Simulation summary

When the reaction PhPO3H2 → C6H6O3P* + H* (by O-H scission, opening one of the surface's Si-O bonds; PhPO3H2 = phenylphosphonic acid) on methylated a-SiO2 (SiOCH model) with 2.8 Si-CH3 and 1.4 OH per nm² (A = 1.45 nm², P = 10 Pa) is calculated with transition-state theory on ωB97M-V//r2SCAN+rVV10 (remark: r2SCAN+rVV10 missed its lab check on sticking probabilities; a lower path may exist; one patch of a glass that a learned potential made; the slab may have a lower form; with estimated vibrations), the lg(k/s⁻¹) for the reaction starting from the adsorbed state, 250 °C is -4.3. When the reaction F* + Hf(MeCp)2Me(OMe) → Me* + Hf(MeCp)2F(OMe) (Hf(MeCp)2Me(OMe) = methoxo(methyl)bis(methylcyclopentadienyl)hafnium) on amorphous Al2O3 with 7.2 F per nm² (2.22 nm² cell, gas at 10 Pa) is calculated with transition-state theory on ωB97M-V//r2SCAN+rVV10 (remark: r2SCAN+rVV10 missed its lab check on sticking probabilities; a lower path may exist; an unconfirmed saddle; one patch of a glass that a learned potential made; the slab has a lower form; with estimated vibrations), the lg(k/s⁻¹) for the reaction starting from the adsorbed state, 250 °C is -4.0.